compound  symmetry  method  remark  largest atomic moment [μB]  magnetisation [T]  lead of parallel spins over the best other order [meV per magnetic atom]
Sr23O26  P4mm, No. 99  r2SCAN meta-GGA  the magnetic order is undecided  0.30  0.03  0.0